{"compound": "MgZn7Se8", "space_group": "F-43m", "system": "interstitial C, an ordered alloy", "method": "HSE06", "r_min(C–Se), charge state q = +3 [angstrom]": 1.89, "r_min(C–Se), charge state q = +2 [angstrom]": 1.85, "r_min(C–Se), charge state q = +1 [angstrom]": 1.74, "r_min(C–Se), charge state q = 0 [angstrom]": 1.81, "r_min(C–Se), charge state q = -1 [angstrom]": 1.89, "r_min(C–Zn), charge state q = -2 [angstrom]": 1.95}
{"compound": "gamma-indium monoselenide", "space_group": "#160", "system": "carbon interstitial (C_i)", "method": "DD-RSH-CAM", "r_min(C–Se), charge state q = -1 [angstrom]": 1.86}
{"compound": "rock salt lead(II) selenide", "system": "carbon-for-lead substitution (C_Pb)", "method": "DD-RSH-CAM", "r_min(C–Se), charge state q = +2 [angstrom]": 1.85, "off-centre displacement of the C atom at charge +2 [angstrom]": 1.44, "r_min(C–Se), charge state q = +1 [angstrom]": 1.89, "off-centre displacement of the C atom at charge +1 [angstrom]": 1.24}
{"compound": "ordered Mg0.5Zn0.5Se", "space_group": "#115", "system": "carbon-for-selenium substitution (C_Se), an ordered alloy", "method": "DD-RSH-CAM", "remark": "this charge state isn't settled", "r_min(C–Se), charge state q = +1 [angstrom]": 1.95, "off-centre displacement of the C atom at charge +1 [angstrom]": 1.34, "r_min(C–Zn), charge state q = 0 [angstrom]": 2.10, "off-centre displacement of the C atom at charge 0 [angstrom]": 0.16, "r_min(C–Zn), charge state q = -1 [angstrom]": 2.00, "off-centre displacement of the C atom at charge -1 [angstrom]": 0.06}